tetragonal AgBr₆PdRb₂ (#139) by HSEsol -> magnetic moment 0.06 μB/atom
tetragonal CuHg₄Ni (#123) by r2SCAN -> magnetic moment 0.00 μB/atom
tetragonal Lu₃Zn₄ (#139) by r2SCAN -> magnetic moment 0.00 μB/atom
rocksalt sodium chloride by LDA -> magnetic moment 0.00 μB/atom
trigonal NaO₆OsSi (#149) by r2SCAN -> magnetic moment 0.00 μB/atom
orthorhombic AlF₆KNi (#74) by r2SCAN+rVV10 -> magnetic moment 0.00 μB/atom
monoclinic AgCuGa₂Se₂Te₂ (#5) by r2SCAN+rVV10 -> magnetic moment 0.00 μB/atom
orthorhombic BGdIr₄ (#65) by r2SCAN -> magnetic moment 1.16 μB/atom
tetragonal KBiS₂ (potassium bismuth sulfide) (#141) by HSE06+D3 -> magnetic moment 0.00 μB/atom
tetragonal I₄S₅Se₄V₄ (#129) by r2SCAN+rVV10 -> magnetic moment 0.00 μB/atom
orthorhombic GaLu₃O₆ (#36) by LDA -> magnetic moment 0.00 μB/atom
tetragonal RbOH·2H₂O (#99) by PBEsol -> magnetic moment 0.00 μB/atom
K2LaIO6 (Fm-3m) by r2SCAN+rVV10 -> magnetic moment 0.00 μB/atom
tetragonal BiEuSn (#141) by r2SCAN+rVV10 (remark: the magnetic order is undecided) -> magnetic moment 0.00 μB/atom
tetragonal Ba₂O₅W (#99) by r2SCAN -> magnetic moment 0.00 μB/atom
Sr4P3 (I-43d) by r2SCAN -> magnetic moment 0.00 μB/atom
tetragonal AlBiO₄ (#109) by r2SCAN -> magnetic moment 0.00 μB/atom
K2CoBr4 (P21/m) by r2SCAN+U -> magnetic moment 0.00 μB/atom
orthorhombic NTi₂Zn (#63) by r2SCAN -> magnetic moment 0.00 μB/atom
Rb2AgNbS4 (I-4) by r2SCAN -> magnetic moment 0.00 μB/atom
cubic PbZrF₆ (lead hexafluorozirconate) (#225) by PBE -> magnetic moment 0.00 μB/atom
orthorhombic BRe₂ (#70) by r2SCAN -> magnetic moment 0.00 μB/atom
Zr4Rh4Si7 (I4/mmm) by r2SCAN -> magnetic moment 0.00 μB/atom
tetragonal Cl₆H₈N₂Ru (#139) by r2SCAN+rVV10 -> magnetic moment 0.00 μB/atom
cubic AgF₃Li (#204) by r2SCAN -> magnetic moment 0.10 μB/atom
monoclinic Cl₇TeW (#12) by r2SCAN+rVV10 -> magnetic moment 0.00 μB/atom
tetragonal Co₄NbPt₃ (#115) by r2SCAN -> magnetic moment 0.84 μB/atom
monoclinic Cl₆CoNiTl₂ (#10) by r2SCAN+U+rVV10 -> magnetic moment 0.00 μB/atom
monoclinic Li₅S₄Y (#11) by r2SCAN -> magnetic moment 0.00 μB/atom
tetragonal Al₂CuNaTe₄ (#82) by HSEsol -> magnetic moment 0.00 μB/atom
Cu3O4 (Imma) by r2SCAN -> magnetic moment 0.00 μB/atom
hexagonal CsRbS (#194) by HSEsol -> magnetic moment 0.00 μB/atom